CsRb2InBr4 (space group P2/m) (uniaxial [010] strain of +2.4%) was studied in optB88-vdW, where its calculated smallest direct gap equals 3.226 eV.

Within DD-r2SCANH, CsAg2F3 (space group Immm) is found to have a calculated smallest direct gap of 5.190 eV.